Q: What does r2SCAN+rVV10 give for Sr10Bi4O3 (I4/mmm, tetragonal) (remark: metallic, and in good metals electrons carry most of the heat)?
A: The Pugh's ratio B/G is 1.82, the longitudinal speed of sound is 3.41 km s⁻¹, the shear sound velocity is 1.92 km s⁻¹, the average speed of sound is 2.14 km s⁻¹, the Debye temperature is 207 K and the theoretical minimum κL is 0.43 W/mK.